DFT results

Within HSE06 on r²SCAN+rVV10 geometries, a polar o-phase (Pca21) ZrO₂ (101) film with 4 layers of metal ions and vacuum on both sides (spontaneous polarization along c, positive termination takes up 1 OH⁻ and negative termination 1 H⁺, both per 37 Å²) (remark: this method missed its lab check; sensitive to the arrangement of H; the k-mesh can miss a band edge) is found to have an E_vac − E_VBM(bulk) at the positive polar surface of 7.06 eV and a depth of the bulk valence band maximum below the vacuum level of the negative polar face of 7.24 eV.